Calculated properties

zinc-blende BP, vacancy on the P sublattice, net charge +1 e
functional: r2SCAN meta-GGA
remark: a lower structure may have been missed; this charge state may not be the stable one
boron–vacancy separation for the 4 closest boron atoms: 2.12 Å